| compound | symmetry | theory | computed band gap [eV] |
|---|---|---|---|
| Ba4CaTe5 | R-3m | HSE06 | 2.20 |
| Ca4Mn3SbO12 | P-1 | HSE06 | 0.00 |
| CoSc2RhTe2 | Pm | r²SCAN | 0.82 |
| AgRuF5 | C2/c | HSE06 | 2.30 |
| RbTl4Cl5 | Immm | HSE06 | 3.46 |
| Rb3Sc3ZrSe8 | R-3m | HSE06 | 1.85 |
| C11H9CeN2O7 | P-1 | HSE06 | 3.25 |
| RbAgSe | P6_3/mmc | HSE06 | 1.13 |
| RbKAs3 | Fmmm | r²SCAN+rVV10 | 0.55 |
| Cs10AlO5 | Pnnm | HSE06 | 0.00 |
| NbCuSi2 | P4/nmm | r²SCAN | 0.00 |
| CaYAsS | R3m | HSE06 | 0.99 |
| CNS2F5 | P-1 | HSE06 | 4.45 |
| SrCa3Ga4 | P4/mmm | r²SCAN | 0.00 |
| Rb4LiI5 | R-3m | HSE06 | 4.71 |
| ScTa2(P2O7)3 | P2_1/c | r²SCAN | 0.00 |